Calculated properties

| compound | symmetry | case | functional | work function [eV] |
|---|---|---|---|---|
| low-temperature Ir2LaSi2 | - | (101) surface plane, outermost layer Si, subsurface Ir | r2SCAN | 4.75 |
| Pt2Sr2Ge | No. 43 | (100) surface plane, outermost layer Ge, subsurface Sr | r2SCAN | 3.13 |
| Ti2NbC2 | C2/c | (131) surface, ending in Ti2NbC2 over Ti2NbC2 | r2SCAN | 3.89 |
| Ag2SrSi2 | No. 139 | (101) surface plane, outermost layer Ag, subsurface Si | r2SCAN | 4.69 |
| Ba14LiNa14N6 | No. 225 | (100) surface plane, outermost layer 4 Na, subsurface Ba | r2SCAN | 2.58 |
| SnPdPr | No. 189 | (0001) surface plane, outermost layer Pd2Sn3, subsurface Pr3Pd | r2SCAN | 4.61 |
| Ga2Au2HfSc | No. 187 | (0001) surface plane, outermost layer Sc, subsurface Au | r2SCAN | 2.54 |
| Y5ScMg4 | P4/mmm | (001) surface, ending in Mg over Y, Mg, Y, Mg and Y | r2SCAN | 3.49 |
| SnV7 | No. 139 | (101) surface plane, outermost layer a half-occupied layer of Sn, subsurface V | r2SCAN | 4.31 |
| MnSn2 | I4/mcm | (110) surface, ending in 2 Sn over Sn | r2SCAN | 4.43 |
| Zr2Al4C5 | R-3m | (01-15) surface, ending in Al over 2 C | r2SCAN | 4.15 |
| FeNi4S4 | No. 121 | (001) surface plane, outermost layer 1.5 Ni (out of 2 Ni), subsurface 2 S | r2SCAN | 4.54 |